According to r²SCAN+U+rVV10, InVF3 (C2/m) has an AFM–PM transition temperature T_N of 90 K, a molecular-field ordering temperature of 303 K, a T_CW of -360 K, a magnon bandwidth W of 54 meV and a spin-wave velocity v_sw (maximum) of 20 km s⁻¹.
At the r²SCAN+U level, alpha-FeNaO2 shows a T_CW of 68 K.